## stannite-type Cu₂ZnSiTe₄, (100) plane strained biaxially by +2.4%
BEEF-vdW results
min. optical phonon freq. at Γ (imag. as negative): 48.16 cm⁻¹

## GaAl5SbAs5 (P3m1), -3% biaxial strain in the (0001) plane
DFT-PBEsol results
min. optical phonon freq. at Γ (imag. as negative): 35.11 cm⁻¹

## rock-salt InSe (Fm-3m), +3% uniaxial strain along [001], other dimensions held
DFT-r2SCAN results
min. optical phonon freq. at Γ (imag. as negative): 45.62 cm⁻¹

## monoclinic Cs₃RbPd₂Te₄ (C2, no. 5), pressure: 2 GPa
DFT-r2SCAN results
min. optical phonon freq. at Γ (imag. as negative): 34.48 cm⁻¹

## tetragonal FeCo₂PdN (P4/mmm, no. 123), [110], [001] shear strain component = +2.25%
DFT-HSE06 results
min. optical phonon freq. at Γ (imag. as negative): 153.0 cm⁻¹

## tetragonal Hf₅Cd (P4/mmm, no. 123), uniaxial strain ∥ [100]: +2%
DFT-r2SCAN results
min. optical phonon freq. at Γ (imag. as negative): 55.57 cm⁻¹

## Cd3HgS3Te (P3m1)
DFT-r2SCAN results
min. optical phonon freq. at Γ (imag. as negative): 24.59 cm⁻¹

## triclinic ScInTeS₅ (P1, no. 1)
DFT-HSE06 results
min. optical phonon freq. at Γ (imag. as negative): 47.15 cm⁻¹